According to r²SCAN, interstitial Mg in wurtzite ZnO in P63mc (charge +2) has a distance from Mg to O (the nearest O) of 1.95 Å, a distance from Mg to O (the 2nd to 3rd nearest O) of 2.08 Å, a distance from Mg to O (the 4th to 5th nearest O) of 2.18 Å, a distance from Mg to O (the 6th nearest O) of 2.45 Å, a distance from Mg to Zn (the 2 nearest Zn) of 2.49 Å and a distance from Mg to Zn (the 3rd nearest Zn) of 2.53 Å.